According to HSE (33% exact exchange) defect energies in mass action, lithium-doped SnS with a dopant concentration of 10^19.3 cm⁻³, grown at 525 °C and anion share 0.7 has a log₁₀(p/cm⁻³) of 19.35, a log₁₀ of the concentration of compensating charges in cm⁻³ of 14.97, a decimal logarithm of the solubility in atoms per cubic centimetre of 19.89 and a thermodynamic supersaturation of -0.198 eV. At the r²SCAN level, Li2SO4 (Fddd) shows an energy relative to the most stable decomposition products of 41 meV per atom. According to a fit to the RPA's screening (on r²SCAN's bands), tetragonal BiOBr has an inverse screening length of 1.27 Å⁻¹. At the HSE level, KBi2F7 (R-3m) shows a calculated energy gap of 5.94 eV. At the r²SCAN+rVV10 level, As2TeS2 (P21/c) shows a mean atomic volume of 25.9 Å³/atom. At the DFT code (rVV10) level, ATO-type SiO2 containing 12 bridging CF2 groups shows a bulk modulus of 41.5 GPa, a relative static permittivity ε_r(0) of 4.14 and an E_b(H2O) of 30.2 kJ/mol. According to r²SCAN+rVV10, the KZnSb (0001) surface (P63/mmc) (alternate slab termination) (remark: may be polar) has a surface formation energy of 0.76 J/m². According to r²SCAN+rVV10, BiRu2Mo4Se8 (P-1) has a formation energy from the elements of -0.49 eV per atom. At the r²SCAN level, the Mg3Pt4Hg (001) surface (P4/mmm) shows a surface formation energy of 1.06 J/m². At the r²SCAN level, a crystal of CuGaO2 grown at anion share 1, copper share 1 and a temperature of 1100 °C, with magnesium doping of 10^16.6 per cm³ shows a log₁₀(p/cm⁻³) of 20.16, an acceptor binding energy of 0.452 eV and a log₁₀ of the concentration of compensating charges in cm⁻³ of 16.17. At the r²SCAN level, ZrZn2Al (P4/mmm) shows a density of 6.26 g/cm³, an energy relative to the most stable decomposition products of -4 meV per atom, an atomization energy per atom of 3.49 eV per atom and an electronic DOS g(E_F) of 0.30 per eV per atom. According to PBE bands corrected to HSE06 with PBE electron-phonon scattering, in energy-diffusion and device equations, a cubic (3C) BN layer with a thickness of 20 µm and a doping density of 2 × 10¹⁵ cm⁻³ has a V_(BR) of 6480 V. At the PBEsol level, InSe: monolayer InSe with 2 O added and 1 Se removed, structure a282ea shows an energy relative to the starting structure of 0.08 eV. At the r²SCAN level, Hf2Ge (I4/mcm) shows a mean atomic volume of 19.2 Å³/atom. According to r²SCAN, scheelite-type NaTcO4 (I41/a) has a formation energy from the elements of -1.78 eV per atom. According to r²SCAN, PrNiGe2 (Cmcm) has a formation energy from the elements of -0.78 eV per atom.